Calculated properties

Q: What does LAK give for Ba2SnTiO6 in Pmm2?
A: The formation energy is -3.00 eV per atom.